Calculated properties

| Formula | Space group | Case | Functional | Remark | Result |
|---|---|---|---|---|---|
| SiC | F-43m | O interstitial at the Si-core Lomer dislocation, Burgers vector 1/2⟨110⟩, line along ⟨110⟩, glide plane (001), core structure: 5/7 ring, one defect per 12.3 Å of line | r2SCAN | this method missed its lab check in Si; the crystal between the cell's cores is strongly sheared | defect–dislocation binding energy for q = 0, positive for attraction 4.59 eV |
| Si | Fd-3m | Si-site Ta impurity at the 90-degree Shockley partial dislocation, Burgers vector 1/6⟨112⟩, line along ⟨110⟩, glide plane (111), core structure: glide set, with the double-period reconstruction, one defect per 15.4 Å of line | HSE06 on r2SCAN geometries | the same calculation in r2SCAN missed its lab check | defect–dislocation binding energy at EF = EV + 0.09 eV, positive for attraction 1.37 eV; defect–dislocation binding energy at EF = EV + 0.97 eV, positive for attraction 1.42 eV |